| Crystal | Space group | Case | expt. | Functional | Remark | Result |
|---|---|---|---|---|---|---|
| Ca3Mg2Ga4 | C2/m | point defect H_i⁰, 27-atom cell | - | vdW-DF-cx | - | density of states within about 0.4 eV of the Fermi level 0.432 states/eV per atom |
| YSc5P6(0 1 0) surface | C2/m | 5.6 Å film | - | N12 | - | work function 4.0 eV |
| HfTiMoNi | F-43m | - | - | DFT-PBEsol | without LO-TO splitting | highest zone-center phonon frequency 242 cm⁻¹ |
| Rh4InSn6 | I-42m | (001) surface, 14.5 Å film | - | WC | - | calculated band gap 0.0 eV |
| Co6Ni3Cu | Amm2 | - | - | DFT-PBEsol | - | density of states within about 0.4 eV of the Fermi level 1.025 states/eV per atom; spin polarisation near the Fermi level -66.78 %; largest spin moment on one atom 1.687 μB |
| LaRhIn | P31m | neutral Rh-on-In antisite, 27-atom cell | - | r²SCAN+SOC | - | density of states within about 0.4 eV of the Fermi level 0.694 states/eV per atom |
| HfSnS3Se | Imm2 | - | - | PET-OMAD-S (machine-learned potential) | - | bulk modulus 39 GPa |
| TiSnSe4 | P-1 | - | - | TM | doubtful: the cell's symmetry or starting geometry may have kept it from a lower structure | density of states within about 0.4 eV of the Fermi level 0.323 states/eV per atom |
| Sb2SeTe2 | P-1 | - | - | rVV10 | - | lowest optical phonon at the zone centre (negative if imaginary) 36.75 cm⁻¹ |
| MoRu(1 0 0) surface | C2 | 3.5 Å film | bulk Mo0.5Ru0.5 (alloy): band gap 0 eV (a metal, no gap) | DFT-r2SCAN | - | calculated band gap 0.0 eV |
| Na2LiPSe4(1 0 0) surface | I-4 | 10.7 Å film | - | r²SCAN+D3(BJ) | - | electron affinity 3.8 eV |
| Co2PtCu4 | P1 | - | - | EAM (force field) | - | bulk modulus 161 GPa |